{"formula": "Nb4AlC2", "sg": "Cmcm, no. 63", "xc": "r2SCAN", "mean Bader basin volume (Nb) [Å³]": 14.8, "mean Bader basin volume (Al) [Å³]": 15.5, "mean Bader basin volume (C) [Å³]": 11.8}
{"formula": "ScRu3C", "sg": "Pm-3m, no. 221", "xc": "r2SCAN", "mean Bader basin volume (Sc) [Å³]": 9.8, "mean Bader basin volume (Ru) [Å³]": 16.5, "mean Bader basin volume (C) [Å³]": 7.5}
{"formula": "C11H16N6O6", "sg": "P-1, no. 2", "xc": "r2SCAN+rVV10", "mean Bader basin volume (C) [Å³]": 7.9, "mean Bader basin volume (H) [Å³]": 3.2, "mean Bader basin volume (O) [Å³]": 17.9, "mean Bader basin volume (N) [Å³]": 15.6}
{"formula": "C18H16", "sg": "P21/c", "xc": "r2SCAN+rVV10", "mean Bader basin volume (C) [Å³]": 11.4, "mean Bader basin volume (H) [Å³]": 6.5}
{"formula": "Fe3Ir4Al8", "sg": "Pm-3m, no. 221", "xc": "r2SCAN", "mean Bader basin volume (Fe) [Å³]": 14.2, "mean Bader basin volume (Ir) [Å³]": 29.6, "mean Bader basin volume (Al) [Å³]": 5.0}
{"formula": "MoNi4Pt3", "sg": "I4/mmm, no. 139", "xc": "r2SCAN", "mean Bader basin volume (Mo) [Å³]": 12.7, "mean Bader basin volume (Ni) [Å³]": 10.2, "mean Bader basin volume (Pt) [Å³]": 16.5}
{"formula": "HfTiFeIr", "sg": "F-43m, no. 216", "xc": "r2SCAN", "mean Bader basin volume (Hf) [Å³]": 12.7, "mean Bader basin volume (Ti) [Å³]": 9.8, "mean Bader basin volume (Fe) [Å³]": 15.2, "mean Bader basin volume (Ir) [Å³]": 24.5}
{"formula": "K3InCl6", "sg": "P2_1/c, no. 14", "xc": "r2SCAN+rVV10", "mean Bader basin volume (K) [Å³]": 21.2, "mean Bader basin volume (In) [Å³]": 13.4, "mean Bader basin volume (Cl) [Å³]": 32.6}
{"formula": "Rb3Ac2PaTe6", "sg": "C2/m, no. 12", "xc": "r2SCAN+rVV10", "mean Bader basin volume (Rb) [Å³]": 30.3, "mean Bader basin volume (Ac) [Å³]": 28.0, "mean Bader basin volume (Pa) [Å³]": 25.4, "mean Bader basin volume (Te) [Å³]": 54.1}
{"formula": "Ga2Te2BrCl", "sg": "Cm, no. 8", "xc": "r2SCAN+rVV10", "mean Bader basin volume (Ga) [Å³]": 15.7, "mean Bader basin volume (Te) [Å³]": 42.9, "mean Bader basin volume (Br) [Å³]": 38.2, "mean Bader basin volume (Cl) [Å³]": 34.3}
{"formula": "CsRb2MnH6", "sg": "Fm-3m, no. 225", "xc": "r2SCAN", "mean Bader basin volume (Cs) [Å³]": 35.3, "mean Bader basin volume (Rb) [Å³]": 29.0, "mean Bader basin volume (Mn) [Å³]": 11.7, "mean Bader basin volume (H) [Å³]": 11.9}
{"formula": "LaTiNbO6", "sg": "C2, no. 5", "xc": "r2SCAN", "mean Bader basin volume (La) [Å³]": 18.4, "mean Bader basin volume (Ti) [Å³]": 6.9, "mean Bader basin volume (Nb) [Å³]": 9.0, "mean Bader basin volume (O) [Å³]": 14.0}
{"formula": "KCuMnBr5", "sg": "C2/c, no. 15", "xc": "r2SCAN+U+rVV10", "mean Bader basin volume (K) [Å³]": 21.8, "mean Bader basin volume (Cu) [Å³]": 14.9, "mean Bader basin volume (Mn) [Å³]": 12.1, "mean Bader basin volume (Br) [Å³]": 36.7}
{"formula": "CrMnFe6", "sg": "R-3m", "xc": "r2SCAN", "mean Bader basin volume (Cr) [Å³]": 11.3, "mean Bader basin volume (Mn) [Å³]": 11.4, "mean Bader basin volume (Fe) [Å³]": 12.3}
{"formula": "Pu2N2F", "sg": "C2/m, no. 12", "xc": "r2SCAN", "mean Bader basin volume (Pu) [Å³]": 18.5, "mean Bader basin volume (N) [Å³]": 13.9, "mean Bader basin volume (F) [Å³]": 12.3}
{"formula": "TlBaScF6", "sg": "P312", "xc": "r2SCAN", "mean Bader basin volume (Tl) [Å³]": 30.3, "mean Bader basin volume (Ba) [Å³]": 27.4, "mean Bader basin volume (Sc) [Å³]": 8.2, "mean Bader basin volume (F) [Å³]": 17.4}